| crystal | space group | system | theory | remark | result |
|---|---|---|---|---|---|
| Sc2AlN3 | C2/c | - | PET-OMat-S (machine-learned potential) | - | formation energy -1.64 eV per atom |
| YSc2N3 | P-3m1 | - | LDA | - | N(E) within ~0.4 eV of E_F 0.043 states/eV per atom |
| rock-salt CdS | Fm-3m | started as rocksalt | LDA | doubtful: it includes the strain energy of another functional's geometry | ΔE relative to the ZB phase 69.03 meV atom⁻¹ |
| BaSrCd4As4 | P-3m1 | at 2 GPa | PBE0@PBE | - | calculated direct band gap 1.534 eV |
| Ge5HfN8 | Pm | - | revPBE | - | average volume per atom 13.7 A^3/atom |
| CdPbSe2 | P4mm | under 4 GPa | LDA | - | N(E) within ~0.2 eV of E_F 0.209 states/eV per atom; mean Fermi velocity ⟨v_F⟩ 4.357 10⁵ m/s |
| Mg2AuCu3 | R-3m | (0001) plane strained biaxially by +1.5% | PBE+D3 | - | N(E) within ~0.2 eV of E_F 0.432 states/eV per atom |
| AlLa | Pm-3m | - | PBEsol | - | elastic stiffness constant C44 53.78 GPa; Poisson's ratio (Hill) 0.252; polycrystalline longitudinal sound velocity 4.337 km s⁻¹; polycrystalline transverse sound velocity 2.499 km s⁻¹; Debye temperature Θ_D from the average sound velocity 277.4 K |